First-principles data

Calculations on NiMoO(PO4)2 in Pnma with r²SCAN+U yield a volume increase of the Li-filled structure relative to the unfilled host of 0.1 %, a V_avg for Li intercalation of 4.36 V, a ΔE vs. competing phases (Li-filled host) of 29 meV per atom, a number of Li atoms inserted per formula unit of 1 and a mean lithium binding energy at interstitial sites of 4.36 eV.

Calculations on ZrTa2C in Cmmm with DFT (r2SCAN) yield a calculated band gap of 0.0 eV.

Calculations on Sc4TeSe5 in Fdd2 with r²SCAN+rVV10 yield an atomic volume of 25 Å3/atom.

With DFT (r2SCAN), we obtain for NaNi34Zn23GaGe5 in Cmmm a mass density of 8.78 g/cm³, a decomposition energy (negative if stable) of 54 meV per atom, an E_coh per atom of 3.57 eV/atom and a DOS(EF) of 0.40 per eV per atom.

Calculations on Na3Sn2GeP3 in P31m with r²SCAN+rVV10 yield a mass density of 3.62 g/cm³, a decomposition energy (negative if stable) of 19 meV per atom and an E_coh per atom of 3.15 eV/atom.

With DFT (PBEsol), we obtain for B20 PtGa a magnetization M of 0.0 Bohr magnetons per atom.

Calculations on NiTc2O8(0001) surface in P-3m1 with HSE06, with the vacuum from r²SCAN+rVV10 yield an ionisation potential at the HSE06 level of 9.37 eV and an EA (HSE06, most stable surface) of 5.19 eV.

With DFT (r2SCAN), we obtain for Cs2As3(101) surface in Fddd a surface energy σ of 0.1 J m⁻².

Calculations on Nb4VS4 in I4/m with DFT (r2SCAN) yield an E_form of -1.0 eV/atom.

With r²SCAN+rVV10, we obtain for Zn2VO4F in Pmn21 an E_form of -2.1 eV/atom.

Calculations on SrNi4Sb2 in I4/mcm with DFT (r2SCAN) yield an atomic volume of 17 Å3/atom.

Calculations on KTiON in Pca21 with r²SCANh yield a calculated minimum vertical gap between the valence and conduction bands of 3.74 eV, a mass density of 2.99 g/cm³ and a decomposition energy (negative if stable) of 17 meV per atom.

Calculations on Zr2ON2 in C2/c with DFT (PBEsol) yield an E_form of -2.2 eV/atom.

Calculations on Mg15BeO16 in F-43m with DFT (LDA) yield a mass density of 3.62 g/cm³ and a decomposition energy (negative if stable) of 653 meV per atom.

Calculations on Fe2CoNiPt2 in Fdd2 with DFT (r2SCAN) yield a magnetization M of 1.6 Bohr magnetons per atom.

When OsGe2 (monoclinic, C2/m) is measured, the density is 11.1 g/cm³ (pycnometric). Calculations on OsGe2 in Cmce with r²SCAN+rVV10 yield a mass density of 11.73 g/cm³, a decomposition energy (negative if stable) of 104 meV per atom, an E_coh per atom of 5.54 eV/atom and a DOS(EF) of 0.07 per eV per atom.

Calculations on Cs2MgSiTe4 in P2/c with r²SCAN+rVV10 yield a calculated band gap of 1.8 eV.

With DFT (r2SCAN), we obtain for Hf3Zr3Os4Hg3 in R3m a magnetization M of 0.0 Bohr magnetons per atom.

With r²SCAN+D4, we obtain for Y3SiTe6 in C2/m a mass density of 4.99 g/cm³ and a decomposition energy (negative if stable) of 133 meV per atom.

Calculations on WIr6 in P63/m with DFT (r2SCAN) yield a mass density of 22.03 g/cm³, a decomposition energy (negative if stable) of 67 meV per atom, an E_coh per atom of 7.39 eV/atom and a DOS(EF) of 0.97 per eV per atom.

Calculations on Zn2TiSnN4 in Pmn21 with DFT (r2SCAN) yield a bulk modulus of 163 GPa.

Calculations on Mg3In4 in Cmmm with r²SCAN+rVV10 yield a mass density of 5.51 g/cm³, a decomposition energy (negative if stable) of -3 meV per atom, an E_coh per atom of 2.41 eV/atom and a DOS(EF) of 0.35 per eV per atom.

With r²SCAN+U, we obtain for MgAl8V3O16 in P1 a mass density of 4.02 g/cm³ and a decomposition energy (negative if stable) of 41 meV per atom.

With DFT (r2SCAN), we obtain for Rh4Zr3Te4 in I-42m an E_form of -1.0 eV/atom.